Computed values

At the DFT-r2SCAN level, Lu8MnGe3O20 [P1] shows an energy of formation of -3.11 eV per atom.

According to DFT-r2SCAN, trigonal Bi1 In1 O6 Te1 [P-31c, trigonal] has an energy of formation of -1.40 eV per atom.

According to DFT-r2SCAN, monoclinic Ca16 O32 Os1 Si7 [Cm, monoclinic] has an energy of formation of -3.17 eV per atom.

At the DFT-r2SCAN level, Hf3AlC [Cmcm] shows an energy of formation of -0.68 eV per atom.

According to DFT-r2SCAN, tetragonal B8 F32 Ga7 Y1 [I-42m, tetragonal] has an energy of formation of -2.65 eV per atom.

At the r²SCAN+rVV10 level, stannite copper zinc silicon selenide shows an energy of formation of -0.47 eV per atom.

According to DFT-r2SCAN, orthorhombic Cu1 Pd1 Y1 [Pmma, orthorhombic] has an energy of formation of -0.55 eV per atom.

At the r²SCAN+rVV10 level, tetragonal Mn2 Ni1 [I4/mmm, tetragonal] shows an energy of formation of -0.19 eV per atom.

At the DFT-r2SCAN level, orthorhombic Cu1 Pd2 Ti1 [Pmmn, orthorhombic] shows an energy of formation of -0.52 eV per atom.

At the DFT-HSE06 level, cubic In1 Nb1 O3 [Fd-3m, cubic] shows an energy of formation of -2.13 eV per atom.

At the DFT-PBEsol level, hexagonal Hf5 N1 Si3 [P6₃/mcm, hexagonal] shows an energy of formation of -1.12 eV per atom.

According to r²SCAN+rVV10, orthorhombic Sn1 Te4 U1 [Cmc2₁, orthorhombic] has an energy of formation of -0.60 eV per atom.